First-principles data

At the HSE level, AgMnInS$_{3}$ (P1) ((001) plane strained biaxially by +2%) shows a net magnetic moment of 0.00 μB per atom.

At the SCAN level, Cs$_{4}$Zn$_{2}$SnSi (Amm2) shows a formation energy of -0.16 eV per atom.

According to r²SCAN, Mg$_{2}$InPN$_{4}$ (Pmn2$_{1}$) has a computed smallest direct gap of 2.356 eV.

According to r²SCAN, Ti$_{2}$Ge$_{5}$C$_{7}$ (R3m) ((0001) plane strained biaxially by +2.4%) has a volume of 12.8 Å³ per atom.

According to r²SCAN, Li$_{9}$NSe$_{3}$ (Pm$\bar{3}$m) has a mean electron effective mass of 0.35 electron masses.

At the GGA-PBEsol level, BaSrF$_{4}$ (P4/mmm) (SL with (m, n) = (1, 1)) shows a mean electronic relative permittivity of 2.357, a mean lattice thermal conductivity at 300 K of 4.837 W/(m K), a lattice thermal conductivity across the c axis at 300 K of 5.124 W/(m K), a lattice thermal conductivity along the c axis at 300 K of 4.261 W/(m K), a mean lattice thermal conductivity at 300 K with a single isotope of each element of 4.844 W/(m K) and a long-wavelength refractive index (mean over directions) of 1.535.

According to r²SCAN, GeSi$_{5}$C$_{2}$ (P3m1) has a volume of 15.1 Å³ per atom.

According to DFT-LDA, HgAlSI (P3m1) has a mean electron effective mass of 0.28 electron masses.

According to GGA-PBEsol, rhombohedral double perovskite Ba$_{2}$BiTaO$_{6}$ (pressure: 10 GPa) has a volume of 14.5 Å³ per atom.

According to DFT-LDA, GaGeTe (C2/m) has a volume of 26.5 Å³ per atom.

According to GGA-PBEsol, HgZn$_{3}$S$_{2}$Te$_{2}$ (R3m) has an elastic constant C44 of 17.57 GPa, a Poisson's ratio (Hill average) of 0.334, a longitudinal speed of sound in a polycrystal of 3.720 km/s, a transverse speed of sound in a polycrystal of 1.859 km/s and an elastic Debye temperature of 212.8 K.

At the GGA-PBEsol level, CGe2Si2 (Imm2) (remark: without LO-TO splitting) shows a highest zone-center phonon frequency of 582 cm⁻¹.

At the PET-MAD-S 1.6 (machine-learned potential) level, Au2ZnGeS4 (I-4, tetragonal) shows a volume of 21.0 Å³ per atom.

According to PET-OMAD-S (machine-learned potential), CdZn$_{3}$W$_{4}$Se$_{16}$ (P2) (remark: without LO-TO splitting) has a highest zone-center phonon frequency of 267 cm⁻¹.

According to PBEsol+D3(BJ), GaAl2NP2 (Imm2) has a computed smallest direct gap of 0.510 eV.

At the evGW0@PBEsol level, Na$_{2}$CaCd$_{2}$Te$_{4}$ (C2/m) shows a computed smallest direct gap of 2.061 eV.